* Co-Cu compound CoCu [P6̄m2]: SevenNet-0 (machine-learned potential) arithmetic mean of the Voigt and Reuss shear moduli 48.11 GPa, Young's modulus (Voigt–Reuss–Hill average) 129.8 GPa, elastic stiffness constant C11 226.9 GPa, elastic stiffness constant C12 132.0 GPa, elastic stiffness constant C13 85.80 GPa, elastic stiffness constant C33 231.2 GPa
* zinc-blende GeSi: GFN1-xTB (tight binding) arithmetic mean of the Voigt and Reuss shear moduli 39.03 GPa, Young's modulus (Voigt–Reuss–Hill average) 100.0 GPa, elastic stiffness constant C11 114.2 GPa, elastic stiffness constant C12 57.34 GPa, elastic stiffness constant C44 48.25 GPa, Poisson's ratio νH in the Hill approximation 0.281
* aluminum nitride (AlN) [P6̄m2]: r2SCAN+rVV10 arithmetic mean of the Voigt and Reuss shear moduli 53.76 GPa, Young's modulus (Voigt–Reuss–Hill average) 138.7 GPa, elastic stiffness constant C11 439.9 GPa, elastic stiffness constant C12 297.0 GPa, elastic stiffness constant C13 33.25 GPa, elastic stiffness constant C33 37.66 GPa [experiment: AlN (P63mc): shear modulus = 127 GPa (ceramic, hot pressed, 1% porosity), Young's modulus = 330 GPa (substrate ceramic)]
* Pt-Ni-Ag-Al compound PtNiAg₂Al₆ [Cm]: SevenNet-0 (machine-learned potential) arithmetic mean of the Voigt and Reuss shear moduli 23.41 GPa, Young's modulus (Voigt–Reuss–Hill average) 65.67 GPa
* HfO₈TiVZr [Pm]: MACE-MPA-0 (machine-learned potential) arithmetic mean of the Voigt and Reuss shear moduli 18.79 GPa, Young's modulus (Voigt–Reuss–Hill average) 52.63 GPa, highest zone-center phonon frequency of the computed cell 960.5 cm^-1, energy of mixing ΔE_mix (reference states: HfZr₂TiO₈ and HfV₂TiO₈, both in space group Pm) -0.051 meV per atom, Poisson's ratio νH in the Hill approximation 0.401, polycrystalline P-wave velocity 5.627 km/s
* cadmium manganese telluride (CdMnTe₂) [P3m1]: MACE-MPA-0 (machine-learned potential) (remark: not the ground state) arithmetic mean of the Voigt and Reuss shear moduli 12.82 GPa, Young's modulus (Voigt–Reuss–Hill average) 34.69 GPa, elastic stiffness constant C11 59.25 GPa, elastic stiffness constant C12 33.82 GPa, elastic stiffness constant C13 26.88 GPa, elastic stiffness constant C33 61.51 GPa
* zirconium tungsten carbide (ZrWC₂) [P6̄m2]: PET-OMat-S (machine-learned potential) arithmetic mean of the Voigt and Reuss shear moduli 136.0 GPa, Young's modulus (Voigt–Reuss–Hill average) 348.7 GPa, elastic stiffness constant C11 476.6 GPa, elastic stiffness constant C12 161.9 GPa, elastic stiffness constant C13 167.0 GPa, elastic stiffness constant C33 460.5 GPa
* LiInO2 [R-3m]: PBEsol arithmetic mean of the Voigt and Reuss shear moduli 47.00 GPa, Young's modulus (Voigt–Reuss–Hill average) 122.2 GPa, elastic stiffness constant C11 239.5 GPa, elastic stiffness constant C12 83.94 GPa, elastic stiffness constant C13 42.48 GPa
* SSbTeV₂ [P2₁/m]: SevenNet-l3i5 (machine-learned potential) arithmetic mean of the Voigt and Reuss shear moduli 28.32 GPa, Young's modulus (Voigt–Reuss–Hill average) 71.15 GPa
* palladium nickel silicide (PdNiSi₂) [P2₁/m]: MACE-MPA-0 (machine-learned potential) arithmetic mean of the Voigt and Reuss shear moduli 66.45 GPa, Young's modulus (Voigt–Reuss–Hill average) 174.9 GPa
* Hf3Si3N8 [R3]: PET-OMAD-S (machine-learned potential) arithmetic mean of the Voigt and Reuss shear moduli 72.26 GPa, Young's modulus (Voigt–Reuss–Hill average) 187.6 GPa, elastic stiffness constant C11 219.8 GPa, elastic stiffness constant C12 108.1 GPa, elastic stiffness constant C13 97.64 GPa, elastic stiffness constant C33 378.4 GPa
* manganese cobalt sulfide (MnCoS₂) [P3̄m1]: PET-OMat-S (machine-learned potential) arithmetic mean of the Voigt and Reuss shear moduli 47.10 GPa, Young's modulus (Voigt–Reuss–Hill average) 110.6 GPa, elastic stiffness constant C11 116.4 GPa, elastic stiffness constant C12 23.94 GPa, elastic stiffness constant C13 18.34 GPa, elastic stiffness constant C33 159.3 GPa
* Li4PCl [R-3m]: MACE-MPA-0+D3(BJ) (machine-learned potential) arithmetic mean of the Voigt and Reuss shear moduli 17.80 GPa, Young's modulus (Voigt–Reuss–Hill average) 43.92 GPa, elastic stiffness constant C11 63.72 GPa, elastic stiffness constant C12 13.36 GPa, elastic stiffness constant C13 11.81 GPa, elastic stiffness constant C33 48.27 GPa
* MnFeNi2 [I-4m2]: MACE-MPA-0 (machine-learned potential) (remark: not the ground state) arithmetic mean of the Voigt and Reuss shear moduli 86.47 GPa, Young's modulus (Voigt–Reuss–Hill average) 219.6 GPa, elastic stiffness constant C11 247.7 GPa, elastic stiffness constant C12 146.3 GPa, elastic stiffness constant C13 114.2 GPa, elastic stiffness constant C33 203.6 GPa
* As₂Ga₅N₂P [Cm]: PET-OMat-S (machine-learned potential) arithmetic mean of the Voigt and Reuss shear moduli 55.01 GPa, Young's modulus (Voigt–Reuss–Hill average) 136.7 GPa
* potassium sodium nickel fluoride (KNaNiF₆) [F4̄3m]: PET-MAD-S 1.6 (machine-learned potential) arithmetic mean of the Voigt and Reuss shear moduli 12.32 GPa, Young's modulus (Voigt–Reuss–Hill average) 32.31 GPa, highest zone-center phonon frequency of the computed cell 660.0 cm^-1, Poisson's ratio νH in the Hill approximation 0.311, polycrystalline P-wave velocity 3.716 km/s, speed of sound (shear waves, polycrystal) 1.946 km/s
* lanthanum scandium aluminum oxide (La₂ScAlO₆) [R3̄]: MACE-MPA-0+D3(BJ) (machine-learned potential) arithmetic mean of the Voigt and Reuss shear moduli 79.37 GPa, Young's modulus (Voigt–Reuss–Hill average) 207.9 GPa, highest zone-center phonon frequency of the computed cell 701.7 cm^-1, Poisson's ratio νH in the Hill approximation 0.309, polycrystalline P-wave velocity 6.829 km/s, speed of sound (shear waves, polycrystal) 3.587 km/s
* vanadium manganese aluminum boride (VMnAlB₂) [Amm2]: SevenNet-0 (machine-learned potential) arithmetic mean of the Voigt and Reuss shear moduli 58.19 GPa, Young's modulus (Voigt–Reuss–Hill average) 160.0 GPa, Poisson's ratio νH in the Hill approximation 0.375, polycrystalline P-wave velocity 7.395 km/s, speed of sound (shear waves, polycrystal) 3.311 km/s, Debye temperature from elastic constants 522.0 K
* In5GaP3As3 [Cm]: PET-OMAD-S (machine-learned potential) arithmetic mean of the Voigt and Reuss shear moduli 28.47 GPa, Young's modulus (Voigt–Reuss–Hill average) 73.74 GPa, highest zone-center phonon frequency of the computed cell 328.1 cm^-1, energy of mixing ΔE_mix (reference states: In₂PAs and Ga₂PAs, both in space group Cm) 9.501 meV per atom, Poisson's ratio νH in the Hill approximation 0.295, Vickers hardness HV from an empirical formula 4.299 GPa
* Al₃As₂In₃P₄ [Cm]: PET-MAD-S 1.6+D3(BJ) (machine-learned potential) arithmetic mean of the Voigt and Reuss shear moduli 35.78 GPa, Young's modulus (Voigt–Reuss–Hill average) 91.76 GPa, highest zone-center phonon frequency of the computed cell 422.0 cm^-1, energy of mixing ΔE_mix (reference states: In₃P₂As and Al₃P₂As, both in space group Cm) 18.19 meV per atom, Poisson's ratio νH in the Hill approximation 0.282, Vickers hardness HV from an empirical formula 5.403 GPa
* GeN₄SiSn [Pm]: PBEsol arithmetic mean of the Voigt and Reuss shear moduli 64.60 GPa, Young's modulus (Voigt–Reuss–Hill average) 166.9 GPa
* Hg8Se3STe4 [P3m1]: Stillinger-Weber (force field) arithmetic mean of the Voigt and Reuss shear moduli 16.16 GPa, Young's modulus (Voigt–Reuss–Hill average) 43.54 GPa, elastic stiffness constant C11 69.24 GPa, elastic stiffness constant C12 37.72 GPa, elastic stiffness constant C13 34.61 GPa, elastic stiffness constant C33 75.04 GPa
* hafnium zirconium tungsten carbide (Hf₂Zr₂WC₅) [R3̄m]: PET-OMAD-S (machine-learned potential) arithmetic mean of the Voigt and Reuss shear moduli 170.6 GPa, Young's modulus (Voigt–Reuss–Hill average) 416.7 GPa, elastic stiffness constant C11 467.4 GPa, elastic stiffness constant C12 130.2 GPa, elastic stiffness constant C13 151.2 GPa, elastic stiffness constant C33 440.5 GPa
* Ba-Sr-Al compound Ba₄SrAl₉ [R3m]: PET-MAD-S 1.6 (machine-learned potential) arithmetic mean of the Voigt and Reuss shear moduli 29.78 GPa, Young's modulus (Voigt–Reuss–Hill average) 71.39 GPa, highest zone-center phonon frequency of the computed cell 310.4 cm^-1, energy of mixing ΔE_mix (reference states: Sr₅Al₉ and Ba₅Al₉, both in space group R3̄m) -4.716 meV per atom